Computed values

Compound & Symmetry & System & Theory & MLIP-BTE fraction of phonon thermal conductivity arising from intermode tunneling at 300 K [%] & Fractional four-phonon scattering rate Γ_4/Γ_tot of heat-carrying phonons at 300 K from the Boltzmann transport equation (BTE) using an ML interatomic potential [%] & Phonon mean-free-path at a normalised accumulated thermal conductivity of 0.5 at 300 K (Peierls–Boltzmann equation, ML interatomic potential) [nm] & Lattice thermal conductivity along the a axis at 300 K from the Boltzmann transport equation with a machine learning interatomic potential [W m⁻¹ K⁻¹] & Lattice thermal conductivity along the b axis at 300 K from the Boltzmann transport equation with a machine-learning potential [W m⁻¹ K⁻¹] & MLIP-based BTE lattice thermal conductivity along c at 300 K [W m⁻¹ K⁻¹] & expt. \\
\hline
CuInTe2 & I-42d & temperature: 300 & Boltzmann equation in PET-MAD, on a structure that the potential relaxed and DFT didn't & 1.62 & 19.4 & 136.5 & 8.66 & 8.66 & 8.26 & thermal conductivity 4.9 W/(m K) (chalcopyrite, 300 K) \\
Ag2CdSnSe4 & I-4 & temperature: 300 & Boltzmann equation in PET-MAD, on a structure that the potential relaxed and DFT didn't & 28.70 & 39.0 & 3.9 & 0.43 & 0.43 & 0.40 & - \\
Ag4Ni2TeO7 & C2 & temperature: 300 & Boltzmann equation in PET-OMat, on a structure that the potential relaxed and DFT didn't & 18.33 & 10.5 & 4.0 & 2.12 & 2.20 & 0.60 & - \\
AgInS2 & I-42d & temperature: 300 & Boltzmann equation in PET-MAD, on a structure that the potential relaxed and DFT didn't & 23.42 & 40.7 & 5.3 & 0.56 & 0.56 & 0.54 & - \\